{"formula": "HfTi2Ni", "sg": "P4/mmm", "xc": "r²SCAN", "d_NN(Ti–Ni) [Å]": 2.61, "d_NN(Hf–Ti) [Å]": 2.97}
{"formula": "Ag3Au6In", "sg": "P21/m, #11", "xc": "r²SCAN", "occupation n_4d per Ag atom": 9.9, "DOS-weighted average of E − E_F over occupied Ag 4d states [eV]": -4.58, "occupation n_5d per Au atom": 9.7, "DOS-weighted average of E − E_F over occupied Au 5d states [eV]": -4.49, "occupation n_5s per In atom": 1.3, "DOS-weighted average of E − E_F over occupied In 5s states [eV]": -6.15}
{"formula": "Y3Fe2Si3", "sg": "Cmcm, #63", "xc": "r²SCAN", "bulk resistivity times mean free path along the axis where the product is largest [×10⁻¹⁶ Ω m²]": 164}
{"formula": "Ba2IrGa7", "sg": "P-4m2, #115", "xc": "r²SCAN", "mean atomic volume [Å3/atom]": 21.8}
{"formula": "BaCu4Sb2", "sg": "R-3m, #166", "xc": "r²SCAN", "L* (CIELAB colour)": 73, "CIE 1976 a* coordinate": 0.00, "b* coordinate in CIELAB colour space": 0.00, "chroma C*": 0.00}
{"formula": "Rb2GeI2Cl2", "sg": "I4/mmm, #139", "xc": "r2SCAN+rVV10", "m_e* (DOS) [m₀]": 0.82, "300 K effective density of conduction-band states N_C [per cm³]": 1.9e+19, "gap to the next-higher conduction band [eV]": 0.00, "hole effective mass [m₀]": 0.27, "hole DOS mass m_dh [m₀]": 0.86, "effective density of states for holes at room temperature [per cm³]": 2e+19}
{"formula": "Y2Cr2O7", "sg": "C2/m, #12", "xc": "r2SCAN+U", "effective mass of electrons [m₀]": 4.50}
{"formula": "Cs3HgMn2Br9", "sg": "R3m, #160", "xc": "r2SCAN+U+rVV10", "mean atomic volume [Å3/atom]": 32.8}
{"formula": "Y2Ru5SiB2", "sg": "P4/mbm, #127", "xc": "r²SCAN", "formation energy [eV per atom]": -0.56}
{"formula": "Mg2Ir2In", "sg": "Immm, #71", "xc": "r²SCAN", "Ir 5d PDOS at E_F (states/eV/Ir atom)": 0.53, "In 5s PDOS at E_F (states/eV/In atom)": 0.026, "In 5p PDOS at E_F (states/eV/In atom)": 0.20}
{"formula": "LiSrB3S6", "sg": "Cc, #9", "xc": "r2SCAN shifted to the HSE06 gap", "lowest photon energy with direct absorption coefficient α_dir ≥ 1 μm⁻¹ [eV]": 4.03, "theoretical absorption onset energy minus bandgap [eV]": 0.11, "lowest photon energy with direct absorption coefficient α_dir ≥ 10 μm⁻¹ [eV]": 4.19, "direct optical absorption coefficient α at λ = 589 nm [per μm]": 0.00, "ideal solar cell efficiency for a 0.5 μm thick absorber with direct absorption only [%]": 0.0}
{"formula": "LaMn4O(BO3)3", "sg": "Cm, #8", "xc": "r2SCAN+U", "critical temperature for antiferromagnetic order [K]": 29, "magnetic transition temperature (MFA) [K]": 47, "Curie-Weiss temperature θ_CW [K]": -27, "magnon bandwidth W [meV]": 5.5, "lowest magnon velocity [km/s]": 0.78}